| Formula | Symmetry | Case | Method | Remark | Defect formation energy [eV] |
|---|---|---|---|---|---|
| PbCd2Se3 | C2/c | neutral Cd vacancy (site 1 of 2), 36-atom cell, from the pure elements | r2SCAN | - | 2.08 |
| AuAsTe | P-1, #2 | neutral argon interstitial defect (Ar(i)), 30-atom simulation cell, with respect to the elemental phases | r2SCAN | doubtful: it includes the strain energy of another functional's geometry | 3.19 |
| Sr3VN3 | Cmcm | neutral Sr vacancy (site 2 of 2), 28-atom cell, from the pure elements | GAM | doubtful: it includes the strain energy of another functional's geometry | 2.02 |
| Ti3C2As | P6_3/mmc, #194 | neutral vacancy on the carbon sublattice (V(C)), 48-atom simulation cell, with respect to the elemental phases | PET-MAD-S 1.6 (machine-learned potential) | - | 2.72 |
| MgLa2Y | C2/m, #12 | neutral antisite magnesium on the yttrium sublattice (Mg(Y)), 32-atom simulation cell, with respect to the elemental phases | MACE-MPA-0 (machine-learned potential) | - | 0.00 |
| Ga3Al3N5P | Cm, #8 | neutral aluminum self-interstitial (Al(i)), 36-atom simulation cell, with respect to the elemental phases | PBEsol | - | 3.94 |
| NaLa2FeO6 | R-3, #148 | neutral hydrogen interstitial defect (H(i)), 30-atom simulation cell, with respect to the elemental phases | PBEsol | - | -0.50 |
| Sn4S3Se4Te | Pm | neutral S-on-Sn antisite (next to 4 S and 2 Se), 24-atom cell, from the pure elements | revTPSS | doubtful: it includes the strain energy of another functional's geometry | 2.97 |